Calculated properties

water-solvated [RuO(C2O4)(H2O)3] complex, octahedral, triplet, ligand bound by 2 carboxyl O; ligand, in any protonation state: oxalate / B3LYP-D4/C-PCM with no outer waters / largest harmonic vibrational wave number ν̃: 3808 cm⁻¹
aqueous [Sn(C3H3O4)(H2O)3]⁺, distorted seesaw, singlet, ligand bound by 1 carboxyl O, protonated at carboxyl O; ligand, in any protonation state: malonate / B3LYP-D4/C-PCM with no outer waters / largest harmonic vibrational wave number ν̃: 3823 cm⁻¹